Calculated properties

DD-RSH-CAM predicts that a Sc dopant on an As site in monoclinic As₂Se₃ (P2₁/c, No. 14) (4e Wyckoff site, 3 Se neighbours, mean distance 2.42 Å) (remark: less sure for a partly filled d or f shell) has a (2+/0) thermodynamic transition level above the valence band edge of 0.33 eV, a (2+/0) thermodynamic transition level below the conduction band edge of 1.83 eV, a (0/-) thermodynamic transition level above the valence band edge of 1.92 eV and a (0/-) thermodynamic transition level below the conduction band edge of 0.23 eV.
r2SCAN with semicore states gives an O atom (bonded to 2 In and 1 Zn at 1.94 to 2.31 Å) in amorphous In-Zn oxide (In:Zn = 2:1) (defect-free, quenched sample 3) (remark: such values missed their lab check; a learned potential made the glass) a ¹⁷O QCC (C_Q) of 4.89 MHz.
binary-encounter-Bethe (BEB) theory on G0W0 levels//ωB97X-D3(BJ) predicts that gaseous V(NH2)4 (name: tetraamidovanadium) (remark: not checked against measurements) has a maximum total electron ionization cross section σ_max of 16.5 Å² and an electron energy at the ionization cross section maximum of 76 eV.
r²SCAN gives Zn₂SnO₄ (P₄₁₂₂) with Zr at 3.1×10²¹ cm⁻³ on 25% of Sn sites (periodically repeated neutral dopants, lattice constants fixed at the undoped r2SCAN values, no SOC) (remark: not checked against measurements) a no. of free carriers per dopant (host conduction or valence band) of 0.00.